First-principles data

amorphous Ga-Zn-O with Ga:Zn = 2:1, Ga atom (bonded to 4 O; 2.91 Å from the defect) at interstitial H (charge -1; as a hydroxyl; nearest metals Ga at 2.3 Å, Zn at 2.5 Å, Ga at 2.7 Å, Zn at 2.8 Å and Ga at 2.9 Å); r2SCAN meta-GGA (remark: not checked against measurements; a learned potential made the glass; metals trap two of the electrons; without the cell's charged background, about 0.2 eV higher per unit of positive charge; with the core hole its sign may differ); initial-state Ga 1s core-level binding energy shift relative to the Ga average in the defect-free film 0.03 eV; initial-state Ga 1s core-level shift (CLS) from the same atom's binding energy in the pristine structure 0.17 eV
amorphous In-Zn-O with In:Zn = 1:5, O atom (bonded to 4 Zn; 2.89 Å from the defect) at an O vacancy with one H 3.5 Å away (charge -1; as H on metal; the missing O was bonded to 1 In and 3 Zn; the metals nearest to the vacant site are In at 1.6 Å, Zn at 1.9 Å, Zn at 2.6 Å, Zn at 2.6 Å and Zn at 3.0 Å); HSE06 on r2SCAN geometries (remark: such values missed their lab check; a learned potential made the glass; metals trap two of the electrons, and in HSE06 such forms are almost never as stable as charge +1; includes a lasting rearrangement of the glass); ¹⁷O C_Q -2.32 MHz
gallium(III) antimonide (GaSb) (space group F-43m), Ga primary knock-on atom (PKA), individual trajectory, 144-atom cell, T = 0 K, struck atom bound to 4 Sb atoms and given 14.3 eV of kinetic energy, directed about 3° from [111] and 3° from the direction of a bonding partner, Sb atom 2.6 Å forward along the recoil axis at a lateral offset of 0.1 Å; r2SCAN molecular dynamics (remark: the pseudopotentials are a few % off in the closest collision); PKA displacement magnitude Δr(t = 655.37 fs) 3.84 Å; PKA displacement magnitude Δr(t = 977.87 fs) 5.32 Å
elemental silicon (Si) (space group Fd-3m), Ni at an Si lattice site, negative Frank partial (vacancy type),, Burgers vector 1/3⟨111⟩, line along ⟨110⟩, fault plane (111), core structure: 5/7 ring, with every atom fourfold, one defect per 15.4 Å of line; r2SCAN meta-GGA (remark: this method missed its lab check); segregation energy from the bulk (charge state -1) to the dislocation core (charge state 0), Fermi level at mid-gap, sign chosen so that positive means attraction 1.96 eV; defect–dislocation binding energy for q = 0, positive for attraction 1.92 eV; defect–dislocation binding energy for q = -1, positive for attraction 1.85 eV
amorphous mixed oxide of indium, gallium and zinc in the atomic proportions 3:1:1, Ga atom (bonded to 4 O; 3.75 Å from the defect) at an O vacancy (charge +2; the missing O was bonded to 3 In and 1 Zn; nearest metals Zn at 2.1 Å, In at 2.3 Å, In at 2.4 Å, In at 2.6 Å and Ga at 3.8 Å); r2SCAN meta-GGA (remark: such values missed their lab check; a learned potential made the glass); ⁷¹Ga quadrupole coupling constant (C_Q) 30.8 MHz; EFG tensor asymmetry 0.37
intermediate of the gas-phase ligand exchange MnCp2 + Al(CH3)3 → Mn(CH3)Cp + Al(CH3)2Cp, sextet, with both the old and the new bonds; ωB97X-D3(BJ); length of the additional Mn-Al bond between the two reactants 2.63 Å; bond order (Mayer) of the additional Mn···Al bonding interaction between the reactants 0.18; length of the additional Mn-C bond between the two reactants 2.58 Å; bond order (Mayer) of the additional Mn···C bonding interaction between the reactants 0.26; Hirshfeld fragment charge (first reactant) 0.06 e; spin density summed over the first reactant's atoms 4.81
O vacancy with extra NH, near the a-SiO2/a-InGaZnO4 interface, within non-crystalline InGaZnO4, 6.4 Å from interface no. 1; HISS (remark: one site in one model; a metastable level in HSE06; the passivant doesn't stay bonded at the defect; includes a wider rearrangement of the stack; an unsure charge correction; the same calculation in HSE06 missed its lab check); +5/+4 trap level above the valence band edge of amorphous InGaZnO4 2.27 eV; +4/+3 trap level above the valence band edge of amorphous InGaZnO4 1.51 eV
amorphous Ga-Zn oxide (Ga:Zn = 1:1), Ga atom (neighbours O at 1.82, 1.83 and 1.93 Å; H at 1.63 Å; nearest metal Ga at 3.05 Å; 1.63 Å from the defect) at an O vacancy holding one H (charge +1; as H on metal; the missing O was bonded to 1 Ga and 2 Zn; nearest metals Ga at 1.7 Å, Zn at 2.0 Å, Zn at 2.2 Å, Zn at 2.9 Å and Zn at 3.8 Å); LAK ΔSCF on r2SCAN geometries (remark: not checked against measurements; a learned potential made the glass; without the cell's charged background, about 0.2 eV higher per unit of positive charge); ΔBE(Ga 2p) relative to the Ga mean in the defect-free film 0.47 eV
Si40O40N18C10H14 model of amorphous SiOCN with 11 at.% hydrogen, reaction Si-C + CH3OH → Si-OCH3 + H-C of one molecule with one Si-C bond, single typical site: bond length 1.84 Å, Si under attack with 1 O and 3 C neighbors, departing C with 2 H and 2 Si neighbors and angles to the bond of 105°, 109° and 114°; PBE0-D3(BJ) on r2SCAN+rVV10 geometries (remark: the same calculation in r2SCAN+rVV10 missed its lab check on reaction energies; the glass is a bond-switching model); energy of reaction from the separated gas molecule and glass, negative when energetically favored 0.68 eV
amorphous mixed oxide of indium, gallium and zinc in the atomic proportions 10:1:1, O atom (neighbours In at 2.03 Å (which has 5 O), In at 2.03 Å (6 O), In at 2.12 Å (5 O); 3.04 Å from the defect) at interstitial H (charge -1; as H on metal; nearest metals In at 1.7 Å, Zn at 2.2 Å, Ga at 3.0 Å, In at 3.1 Å and In at 3.5 Å); HSE06 on r2SCAN geometries (remark: such values missed their lab check; a learned potential made the glass; usually not the lowest form at this charge; includes a lasting rearrangement of the glass); ¹⁷O C_Q 5.20 MHz; EFG tensor asymmetry 0.22
an intermediate of the gas-phase oxidative addition CuI + CH4 → CuH(CH3)I, singlet, with both the old and the new bonds; ωB97X-D3(BJ); C-H bond length (bond that breaks during the reaction) 1.12 Å; Mayer bond index of the C-H bond that the reaction cleaves 0.84; r_Cu–C (bond formed during the reaction) 2.23 Å; Mayer bond index of the Cu-C bond that the reaction creates 0.32; r_Cu–H (bond formed during the reaction) 1.90 Å; Mayer bond index of the Cu-H bond that the reaction creates 0.15
hafnium zirconate (HfZrO4) (space group Pc), substitutional N impurity at the O site (N_O), O position, neighbour shell 2 Hf + 1 Zr averaging 2.11 Å, spin moment 1 μB at q = 0, 0 μB at q = -1, metastable at q = -1; r2SCAN + one-dimensional multiphonon theory with HSE06 coupling (remark: one charge is never the lowest (negative U); such values missed their lab check badly, and real capture can be far faster); direct MPE electron capture cross section at 300 K (initial charge 0) 2.2e-22 cm²
Pt/Cu(110) (single adatom); transition-state theory on r2SCAN+rVV10 (remark: this method missed its lab check on barriers); surface-diffusion hop rate per path, second-lowest-barrier direction, 25 °C 2.1e-24 s⁻¹; surface-diffusion hop rate per path, second-lowest-barrier direction, 100 °C 3.6e-17 s⁻¹; surface-diffusion hop rate per path, second-lowest-barrier direction, 250 °C 6.4e-09 s⁻¹; surface-diffusion hop rate per path, second-lowest-barrier direction, 400 °C 0.00024 s⁻¹
gaseous La(iPr-fmd)3, name: tris(N,N'-diisopropylformamidinato)lanthanum; ωB97M-V without VV10//ωB97X-D3(BJ); permanent electric dipole moment 0.01 D
NbAl3 (space group I4/mmm), interstitial N, most stable site, N next to 5 Al and 1 Nb, N taken from N2 gas; r2SCAN+rVV10 on rescaled r2SCAN geometries (remark: not checked against measurements); solution energy E_sol excluding zero-point energy 0.58 eV; solution energy with zero-point vibrational energy (ZPVE) evaluated at the r2SCAN level 0.60 eV
nickel monosilicide (NiSi) (space group Pnma), vacancy-mediated migration of Hf, replacing nickel, paired with a nickel vacancy, b the shortest and c the longest axis; optB86b-vdW on r2SCAN geometries (remark: not checked against measurements; the host rearranges differently round the pair and the lone vacancy); solute–vacancy binding enthalpy at 0 K (positive when the pair is bound) 0.63 eV
monoclinic ZrO2 (space group P21/c), La on Zr's site next to a vacancy of O, charge 0, spin 1/2, on the O site with 3 Zr at a mean 2.09 Å, about C1 symmetry, nucleus: Zr with 7 O at 2.04 to 2.29 Å, 3.46 Å from the atom with the most spin; HSE06 hybrid DFT; atomic spin population (Voronoi partitioning) 0.005 electrons; net s-electron spin within the atom's projector augmented-wave sphere 0.002 electrons; Nd↑ − Nd↓ in the atom's PAW sphere 0.003 electrons
Al(CH3CH(CH2)CH3)3 adsorbed on Al/Sc-terminated Al3Sc(111) precovered with 5.4 I per nm², cell cross-section 2.03 nm^2; rev-vdW-DF2 (remark: this method missed its lab check on clean surfaces; it binds differently on the clean surface); E_ads − E_ads(clean surface), positive if weaker 0.79 eV
reaction Rh(cyclo[CH2CHCHCHCHCH])(MeCp)* → Rh(MeCp)* + cyclo[CH2CHCHCHCHCH]* on Rh(100); RPBE//rev-vdW-DF2 (remark: a bond is so stretched that an adsorbate may be little more than its pieces; the barrier may be too low, as DFT didn't follow the whole path); reaction barrier measured from the adsorbed reactant 0.55 eV
alpha-aluminum(III) oxide, substitutional Na impurity at the Al site (Na_Al), μ_tot(q = +1) = 3 μB, μ_tot(q = 0) = 2 μB; HSE06 hybrid DFT (remark: the spin is unsure); mass-weighted atomic displacement between the relaxed +1 and 0 charge states 1.53 amu^½ Å; largest atomic displacement between the +1 and 0 charge states 0.14 Å
ferroelectric orthorhombic hafnium(IV) oxide, Sr–F complex (Sr_Hf–F_O), charge 0, spin 1/2, on the O site with 3 Hf at a mean 2.10 Å, about C1 symmetry, nucleus: Hf with 7 O at 2.03 to 2.27 Å, 3.99 Å from the atom with the most spin; r2SCAN on HSE06 geometries (remark: this charge is never the stable one; the electron may be partly the host's own; the isotropic part lacks core polarization); isotropic hyperfine coupling constant of ¹⁷⁷Hf 15.9 MHz; ¹⁷⁷Hf dipolar HFC A_dip (A∥ = A_iso + 2A_dip) 5.02 MHz
Nb2N (space group P-31m), interstitial Na; r2SCAN meta-GGA; Bader charge on Na 0.66 e; atomic magnetic moment of sodium 0 μB; relaxation volume ΔV_rel 11.8 Å3; minimum Na-Nb distance 2.31 Å; minimum Na-N distance 2.46 Å
W(110) surface, bare before 14.2 F per nm² were added, one impact of a neutral 15 eV Ar atom, along the surface normal, aimed 0.1 Å off the outermost atom (F), line of flight 0.08 Å from F located 1.6 Å above the top and 1.37 Å from W at the top, substrate at 0 K; r2SCAN molecular dynamics (remark: not checked against measurements; one trajectory, not a mean); N_broken (slab bonds, final) 0.00
H diffusion along the Σ7 (21-30)[0001] symmetric tilt grain boundary in hcp Ru; r2SCAN meta-GGA (remark: this method missed its lab check); diffusion barrier of interstitial H along [0001] 0.13 eV; diffusion barrier of interstitial H along [4-510] 0.96 eV
amorphous In-Ga-O with In:Ga = 2:1, O atom (bonded to 2 In and 1 Ga; to 4 In without the defect; 2.20 Å from the defect) at interstitial H (charge -1; as a hydroxyl; nearest metals In at 2.5 Å, Ga at 2.7 Å, In at 2.8 Å, In at 2.8 Å and Ga at 2.9 Å); r2SCAN meta-GGA (remark: not checked against measurements; a learned potential made the glass; it may ionize in a larger cell; metals trap two of the electrons, and in HSE06 such forms are almost never as stable as charge +1; includes a lasting rearrangement of the glass; without the cell's charged background, about 0.2 eV higher per unit of positive charge; with the core hole its sign may differ); initial-state O 1s core-level binding energy shift relative to the O average in the defect-free film -0.23 eV; initial-state O 1s core-level shift (CLS) from the same atom's binding energy in the pristine structure -0.42 eV
ferroelectric t-PbZr0.5Ti0.5O3(001) (P4mm) between (001)-oriented palladium plates with no voltage across them, 17 cation layers thick, (Zr,Ti)O2-terminated, ordered alloy, fcc Pd electrodes strained to the film, abrupt single-domain model; TASK on r2SCAN+rVV10 geometries (remark: the same calculation in HSE06 missed its lab check; sensitive to spin); n-type Schottky barrier with polarisation pointing away from the interface 2.06 eV; n-type SBH (polarization into the interface) 0.68 eV; Schottky barrier for holes ΦBp (P away from the contact) 1.36 eV; hole barrier Φh at the interface with positive bound polarization charge 2.74 eV
reaction Co(tmeda)Cl2* → Co(CH3N(CH2)CH2CH2N(CH3)CH3)Cl2* + H* on Si-terminated CoSi2(111) precovered with 8.1 Cl per nm², 1.49 nm² cell, tmeda: tetramethylethylenediamine; RPBE//rev-vdW-DF2 (remark: the barrier may be far too high, as the path may not begin at the reactant's lowest pose; the surface itself rearranges; the clean surface was searched harder than the layer; it binds differently on the clean surface); change in apparent activation energy relative to the clean surface, both measured from the gas phase 2.51 eV
Ti(CH3)Cl3 adsorbate on Al-terminated Al3Ti(110) bearing 10.7 C atoms nm⁻², cell cross-section 1.4 nm^2; RPBE//rev-vdW-DF2 (remark: the same calculation in rev-vdW-DF2 missed its lab check on clean surfaces; the surface itself rearranges; the layer rearranges into a lower form than its reference; an adsorbed state may be short-lived; it may split as it lands; may include a further rebuilding of the surface); Ead (negative = bound) -2.49 eV; E_ads − E_ads(clean surface), positive if weaker -1.58 eV
amorphous In-Ga-O with In:Ga = 1:5, O atom (bonded to 3 Ga; 3.69 Å from the defect) at an O vacancy holding one H (charge -1; as H on metal; the missing O was bonded to 1 In and 2 Ga; nearest metals Ga at 1.7 Å, In at 1.9 Å, Ga at 2.1 Å, Ga at 3.1 Å and Ga at 3.6 Å); HSE06 on r2SCAN geometries (remark: such values missed their lab check; a learned potential made the glass; metals trap two of the electrons, and in HSE06 such forms are almost never as stable as charge +1); ¹⁷O C_Q 5.09 MHz
SiH3(NMe2) adsorbed on α-quartz SiO2(10-10) with 7.6 vicinal silanols per nm², molecular adsorption, coverage 0.76 nm⁻²; r2SCAN+rVV10; deformation energy of the substrate 0.32 eV; adsorbate deformation energy 0.06 eV; interaction energy between the deformed adsorbate and the deformed surface -1.14 eV; nonlocal correlation contribution to the adsorption energy (dispersion) -0.28 eV
initially bare Al(100), after adsorbing 12.6 I per nm², reaction I(g) → I(surface), 1.27 nm² cell; RPBE//r2SCAN+rVV10 (remark: r2SCAN+rVV10 missed its lab check; a lower structure may exist; a rebuilt layer, which a real surface needn't reach); mean reaction energy between zero coverage and this coverage -1.74 eV
AbC BcA-stacked SnSSe/SnS2 heterobilayer with SnSSe on top, ordered S-Sn-Se from the bottom, bottom-up stacking notation, uppercase anions, strained into a commensurate 1×1 cell; optB86b-vdW (remark: not checked against measurements); electrostatic potential offset between vacuum plateaus (top minus bottom) 332.5 mV; frequency of the shearing vibration between rigid layers 15.9 cm^-1; LB mode frequency (rigid-layer approximation) 30.7 cm^-1